Calculations on Sc<sub>6</sub>Pt<sub>5</sub>Zn [Immm] with r²SCAN yield a wavelength (dip in reflectance) of 420 nm and a reflectance (dip in reflectance) of 23 %.
With r²SCAN, we obtain for ScTa<sub>5</sub>C<sub>5</sub> [C2/m] a unscreened plasma energy of free electrons of 3.57 eV, a least unscreened plasma energy over polarisations of 3.29 eV, a lowest plasmon of 22.89 eV, a sunlight absorbed by an opaque piece of 48 %, a daylight through a 10 nm film of 25 % and a width of hyperbolic range of 0.00 eV.
With r²SCAN, we obtain for RhNbO<sub>4</sub> [Cmmm] an absorption of a small sphere in water (400 to 700 nm) of 7.1 μm²/μm³ and an absorption of a small sphere in water (700 to 1350 nm) of 2.4 μm²/μm³.
With r²SCAN+U, we obtain for Li2 Mn1 O6 W1 [No. 146] a calculated least direct gap of 1.88 eV and a calculated band gap with spin-orbit coupling of 1.78 eV.
Calculations on LiBiP2Se6 [R-3] with r²SCAN+rVV10 yield a mean Bader basin volume (Li) of 3.8 Å³, a mean Bader basin volume (Bi) of 24.1 Å³, a mean Bader basin volume (P) of 15.0 Å³ and a mean Bader basin volume (Se) of 32.6 Å³.
With r²SCAN, we obtain for Hf<sub>2</sub>Ta<sub>2</sub>Al<sub>3</sub> [P6/mmm] a mean Bader charge (Hf) of 1.02 e, a mean Bader charge (Ta) of -0.30 e and a mean Bader charge (Al) of -0.48 e.
With r²SCAN, we obtain for Sn<sub>3</sub>GeO<sub>5</sub> [P2<sub>1</sub>] a bulk over shear modulus of 1.37, a longitudinal sound speed of 3.60 km/s, a transverse sound speed of 2.19 km/s, a mean sound speed of 2.41 km/s, a Debye temperature of 282 K and a minimum lattice thermal conductivity of 0.68 W/(m K).
With r²SCAN, we obtain for La<sub>3</sub>RhIr<sub>2</sub>Sn<sub>3</sub> [P-62m] a mean interband ε2 from 800 to 2500 nm of 23.
With r²SCAN, we obtain for Sr<sub>2</sub>Cu<sub>4</sub>AuGe<sub>3</sub> [P-4m2] a mean Bader basin volume (Sr) of 17.9 Å³, a mean Bader basin volume (Cu) of 15.8 Å³, a mean Bader basin volume (Au) of 23.6 Å³ and a mean Bader basin volume (Ge) of 21.6 Å³.
Calculations on La<sub>2</sub>SbTe [R-3m] with r²SCAN+rVV10 yield an interband ε2 (3 eV) of 8.3 and an interband ε2 (5 eV) of 9.2.
Calculations on Ti2Sn3 [Cmce] with r²SCAN yield an elastic constant (C11) of 154 GPa, an elastic constant (C12) of 56.4 GPa, an elastic constant (C13) of 59.7 GPa, an elastic constant (C22) of 180 GPa, an elastic constant (C23) of 53.4 GPa and an elastic constant (C33) of 188 GPa.
With r²SCAN, we obtain for CaMg<sub>3</sub>In<sub>4</sub> [P4/mmm] a reflectance (450 nm) of 71 %, a reflectance (550 nm) of 72 %, a reflectance (633 nm) of 80 % and a reflectance (650 nm) of 81 %.
With r²SCAN, we obtain for V<sub>2</sub>NiRh<sub>3</sub> [Cmmm] a field gradient Vzz (V) of -0.44 ×10²¹ V/m², a field gradient's asymmetry (V) of 0.31, a quadrupole coupling size (V) of 0.558 MHz, a highest NQR line (V) of 0.118 MHz, a field gradient Vzz (Ni) of -1.16 ×10²¹ V/m² and a field gradient's asymmetry (Ni) of 0.81.
Calculations on YPt<sub>4</sub>Ga<sub>2</sub>Al [R-3m] with r²SCAN yield a states at the Fermi level per eV per atom of its element (Y 4d) of 0.34, a states at the Fermi level per eV per atom of its element (Pt 5d) of 0.12, a states at the Fermi level per eV per atom of its element (Ga 4s) of 0.035, a states at the Fermi level per eV per atom of its element (Ga 4p) of 0.21 and a states at the Fermi level per eV per atom of its element (Al 3p) of 0.15.
Calculations on RbMn<sub>4</sub>S<sub>8</sub> [R-3m] with r²SCAN yield a plasma frequency of 1.30 eV, a rms Fermi velocity of 2.46 ×10⁵ m/s, a resistivity times mean free path of 78.6 ×10⁻¹⁶ Ω m², a lowest plasma frequency of 0.25 eV, a highest plasma frequency of 1.58 eV and a resistivity times mean free path along best axis of 53.2 ×10⁻¹⁶ Ω m².
Calculations on Ca<sub>2</sub>Ir<sub>2</sub>Sn [C2/c] with r²SCAN yield a field gradient Vzz (Ca) of 3.67 ×10²¹ V/m², a field gradient's asymmetry (Ca) of 0.70, a quadrupole coupling size (Ca) of 3.62 MHz, a highest NQR line (Ca) of 0.735 MHz, a field gradient Vzz (Sn) of -19.3 ×10²¹ V/m² and a field gradient's asymmetry (Sn) of 0.24.